Calculated properties

SCAN+rVV10 run on ordered In0.5Ga0.5As0.25Sb0.75 [P3m1] (remark: doubtful: it includes the strain energy of another functional's geometry) finished: ΔH_f = -0.10 eV/atom
HSE06 run on ordered Hg0.4Zn0.6S0.8Se0.2 [I-4m2], (100) slab, 5.9 Å slab finished: mean NN distance = 2.372 Å, geometric slab thickness excluding atomic radii = 4.365 Å, min. internuclear distance = 2.298 Å
r²SCAN-L run on YSc2ZrSb2 [I4mm] finished: density of states within about 0.4 eV of the Fermi energy = 1.036 states/eV per atom
PBEsol run on Pt5GaP [P4/mmm], Pb substituting for Ga, 1 in 4 finished: density of states within about 0.4 eV of the Fermi energy = 0.247 states/eV per atom
HSE06 run on Mn2ZnGa [Fm-3m], (110) slab, 4.1 Å slab finished: workfunction = 4.05 eV
r²SCAN+SOC run on V5Ru2 [C2/m], (100) slab, 9.3 Å slab finished: workfunction = 3.99 eV
r2SCAN run on Ru5Ni [R32], (10-10) slab, 4.0 Å slab finished: surface energy per unit area = 3.16 J/m²
HISS run on MgNbCo2 [Fm-3m], (110) surface, 4.2 Å film finished: density of states within about 0.2 eV of the Fermi energy = 0.335 states/eV per atom, spin polarization near the Fermi level = -49.58 %, highest spin moment of any atom = 1.645 Bohr magnetons
PBEsol run on TaFe2Sn [Fm-3m], neutral Fe vacancy (V_Fe), 32-site supercell (remark: not the ground state; doubtful) finished: density of states within about 0.4 eV of the Fermi energy = 0.594 states/eV per atom, spin polarization near the Fermi level = 48.20 %, net spin magnetic moment per cell = 6.076 Bohr magnetons, highest spin moment of any atom = 0.981 Bohr magnetons
r2SCAN run on BaScCuTe2Se [Cmc2_1] finished: average volume per atom = 28.2 Å³ per atom
r2SCAN run on Al8P5BiAs2 [Pm] finished: average volume per atom = 22.3 Å³ per atom
r²SCAN-L run on CaNi2Cu4 [I4/mmm], Au substituting for Ni, 1 in 8 finished: density of states within about 0.4 eV of the Fermi energy = 0.578 states/eV per atom